First-principles data

[LAK] interstitial O in a stack of monoclinic HfO2(010) between TiN(001) electrodes with 3.7 more O per nm², 6.9 Å from the electrode's outer plane at interface 1, in the monoclinic HfO2, 9.4×10¹³ per cm² (remark: one site in one model; the defect moves or rebonds away from this site): q at EF of the electrode = -2 e, Bader electrons gained by the electrode from the defect = -0.85, net Bader charge of the O atom = -1.34 e